crystal, symmetry, method, splitting of the top two valence bands [eV]
Li₄DyEr₃S₈, "R-3m, No. 166", DFT (r2SCAN), 0.04
Tl₂GeOS₂, "P-1, No. 2", r2SCAN+rVV10, 0.18
W₂MoSe₄S₂, "P3m1, No. 156", r2SCAN+rVV10, 0.02
C₁₅H₁₄N₂O₄, "C2/c, No. 15", r2SCAN+rVV10, 0.00
KLiZnSe₂, "I-4m2, No. 119", DFT (r2SCAN), 0.00
AgAlGe₂O₆, "C2/c, No. 15", DFT (r2SCAN), 0.16
TlCd(NO₂)₃, "R3, No. 146", DFT (r2SCAN), 0.00
Ca₃AsBr₂Cl, "P4/mmm, No. 123", r2SCAN+rVV10, 0.00
AgMg₂AlSe₄, "I-42m, No. 121", r2SCAN+rVV10, 0.12
RbTl₂PbBr₅, "Immm, No. 71", r2SCAN+rVV10, 0.88
TlAgCa₂Cl₆, "R3, No. 146", r2SCAN+rVV10, 0.00
GaTeSe2, Pm, r2SCAN+rVV10, 0.55
K3SmTm2S6, C2/m, r2SCAN+rVV10, 0.00
Li₃Er₃SnS₈, "R-3m, No. 166", DFT (r2SCAN), 0.00
Cu₂HfTeSeS, "C2/m, No. 12", DFT (r2SCAN), 0.55
Sr₄As₂O, "I4/mmm, No. 139", r2SCAN+rVV10, 0.00
Ca₃SnF₂, "Cmcm, No. 63", DFT (r2SCAN), 0.02
NaBaBiHfO₆, "F-43m, No. 216", DFT (r2SCAN), 0.00
K₃Pm₂DyTe₆, "C2/m, No. 12", r2SCAN+rVV10, 0.00
Mg2GeBr6, P-31m, r2SCAN+rVV10, 1.34
Na₂AuBi, "Cmcm, No. 63", r2SCAN+rVV10, 0.17
C6H16MgO8, P21/c, r2SCAN+rVV10, 0.00
C₁₁H₁₅ClN₄O, "P-1, No. 2", r2SCAN+rVV10, 0.00
C16H12FeO2Se, P-1, r2SCAN+rVV10, 0.01